Computed values

Calculations on a (110)-oriented film of ZrMnSrN<sub>3</sub> (about 9 Å thick (on the ordered crystal's own axes), with Ba for the outermost Sr) with r2SCAN meta-GGA yield a largest single-site spin moment (m<sub>max</sub>) of 2.256 μB.
With PBEsol+SOC, we obtain for the (100) TiPrGe surface in P4/nmm, No. 129 (4.0 Å film) a largest single-site spin moment (m<sub>max</sub>) of 2.164 μB and a maximum absolute local orbital moment of 1.572 μB.
Calculations on a Ni<sub>Pt</sub> center (site 3 of 3) in AuPt<sub>5</sub> in P4/mmm, No. 123 (10% Ni) with HSE06 hybrid DFT yield a largest single-site spin moment (m<sub>max</sub>) of 1.434 μB.
Calculations on the (010) Mn<sub>3</sub>NaO<sub>6</sub> surface in C2/m, No. 12 (12.6 Å film) with HSE06 hybrid DFT yield a largest single-site spin moment (m<sub>max</sub>) of 3.359 μB.
Calculations on Co substituting for Fe in Ru3FeGa2 in P4/mmm (1 in 4) with r2SCAN meta-GGA yield a largest single-site spin moment (m<sub>max</sub>) of 3.142 μB.
Calculations on Nb<sub>2</sub>FeTe<sub>6</sub> in C2/m, No. 12 with HSE06 hybrid DFT yield a largest single-site spin moment (m<sub>max</sub>) of 3.078 μB.
With r2SCAN+rVV10, we obtain for ZnVO3 in P-1 a largest single-site spin moment (m<sub>max</sub>) of 0.791 μB.
With r2SCAN meta-GGA, we obtain for Zn<sub>6</sub>Mn<sub>6</sub>Ba<sub>6</sub>Se<sub>17</sub>S in Cm, No. 8 (remark: not the ground state) a largest single-site spin moment (m<sub>max</sub>) of 4.599 μB.
Calculations on sanguite (potassium copper trichloride) with r2SCAN meta-GGA (remark: not the ground state) yield a largest single-site spin moment (m<sub>max</sub>) of 0.553 μB.
With DFT (PBEsol), we obtain for a Sb<sub>Si</sub> center (4-fold site) in Pt<sub>2</sub>PuSi<sub>2</sub> in Cmme, No. 67 (1 in 12) (remark: not the ground state; doubtful: the result may have an error that comes from the set-up or the analysis) a largest single-site spin moment (m<sub>max</sub>) of 4.954 μB.
With r2SCAN meta-GGA, we obtain for a neutral O vacancy (site 2 of 2) in La2NiGaO6 in C2/m (40-atom cell) a largest single-site spin moment (m<sub>max</sub>) of 1.585 μB.
With HSE06 hybrid DFT, we obtain for RhCo6Ni2Al3 in Fmmm a largest single-site spin moment (m<sub>max</sub>) of 2.088 μB.
Calculations on a V<sub>O</sub><sup>0</sup> center (site 2 of 4) in monoclinic potassium lutetium tungstate (24-atom cell) with r2SCAN meta-GGA (remark: doubtful) yield a largest single-site spin moment (m<sub>max</sub>) of 0.646 μB.
With HISS, we obtain for the (100) surface of EuC2 in I4/mmm (7.6 Å film) a largest single-site spin moment (m<sub>max</sub>) of 6.853 μB.
Calculations on NbMnZn<sub>2</sub>O<sub>6</sub> in P1, No. 1 with TM yield a largest single-site spin moment (m<sub>max</sub>) of 3.589 μB.
With r2SCAN+D3(BJ)-ATM, we obtain for BiGa<sub>16</sub>Se<sub>15</sub> in P3m1, No. 156 (remark: doubtful) a largest single-site spin moment (m<sub>max</sub>) of 0.093 μB.